tantalum at a Σ7 (321)[-111] symmetrical tilt grain boundary in face-centered cubic rhodium, dopant on Rh site, 1.23 dopant atoms/nm² / r²SCAN / closest Ta-Rh approach: 2.63 Å / net Bader charge of the Ta solute atom: 1.63 e / extra boundary-normal displacement of the grains compared with the clean boundary (positive = expansion): 0.03 Å